DFT results

Compound	Symmetry	Case	Theory	Remark	Result
TaNbTe8	P422	neutral Nb vacancy, 40-atom cell	PBEsol	-	calculated gap between filled and empty levels 0.000 eV
SrKCO3F(11-20) slab	#187	film thickness 7.8 Å	r2SCAN	-	surface energy 0.52 J/m²
RuRe(11-20) slab	#166	film thickness 6.8 Å	LDA (VWN)	doubtful: it includes the strain energy of another functional's geometry	surface energy 3.53 J/m²
Be2Zn2Se3Te	Pmm2	-	r²SCAN+D3(BJ)	-	calculated band gap 2.11 eV